Pb4CdTe3S2 (space group Imm2)
functional: HSE
volume per atom: 30 Å³/atom